First-principles data

- scandium nickel arsenide ScNiAs (space group F-43m): r²SCAN ΔH_f -1.08 eV atom⁻¹